r2SCAN with HSE06 band edges predicts that the Zn$_\text{i}$ defect in orthorhombic HfZrO$_{4}$ [Cmmm] (remark: a lower state may be missing; a further charge may be stable) has a highest stable charge of 2 e and a lowest stable charge of 0.00 e.

HSE06 gives the Ta$_\text{i}$ defect in alpha-Ga$_{2}$O$_{3}$ (remark: a lower state may be missing; a further charge may be stable; this method missed its lab check) a highest stable charge of 5 e and a lowest stable charge of 0.00 e.

r2SCAN+rVV10 with HSE06 band edges gives the Pb$_\text{In}$ defect in zinc-blende InP (remark: a further charge may be stable; this method missed its lab check) a highest stable charge of 1 e and a lowest stable charge of 0.00 e.

DD-RSH-CAM gives the Ni$_\text{i}$ defect in polar orthorhombic ZrO$_{2}$ (remark: a further charge may be stable; a lower state may be missing; this method missed its lab check) a highest stable charge of 4 e and a lowest stable charge of -2 e.

DD-RSH-CAM predicts that the B$_\text{C}$ defect in 4H-SiC [P6$_{3}$mc] (at the 2a Wyckoff position with 4 Si nearest neighbours, average distance 1.89 Å) (remark: a charge may not be stable; this method missed its lab check) has a highest stable charge of 1 e and a lowest stable charge of -1 e.

HSE06 predicts that the B$_\text{P}$ defect in cubic AlP (remark: a further charge may be stable) has a highest stable charge of 0.00 e and a lowest stable charge of -2 e.

HSE06 predicts that Co on Si's site in diamond cubic Si [Fd-3m] (remark: this method missed its lab check) has a highest stable charge of 1 e and a lowest stable charge of -1 e.

DD-RSH-CAM predicts that interstitial Al in BN [F-43m] (remark: a lower state may be missing; the guest may have taken a host atom's site; a further charge may be stable; this method missed its lab check) has a highest stable charge of 3 e and a lowest stable charge of -1 e.

DD-RSH-CAM gives the W$_\text{Ge}$ defect in tetragonal GeSi$_{3}$ [P-4m2] (chemically ordered alloy) (remark: a charge may not be stable; this method missed its lab check) a highest stable charge of 0.00 e and a lowest stable charge of -1 e.

DD-RSH-CAM predicts that the Li$_\text{i}$ defect in zinc-blende BP [F-43m] (remark: a lower state may be missing; this method missed its lab check) has a highest stable charge of 1 e and a lowest stable charge of 0.00 e.

DD-RSH-CAM gives the Sn$_\text{Sc}$ defect in cubic Sc$_{2}$O$_{3}$ [Ia-3] (at the 8a Wyckoff position with 6 O nearest neighbours, average distance 2.12 Å) (remark: this method missed its lab check) a highest stable charge of 1 e and a lowest stable charge of -1 e.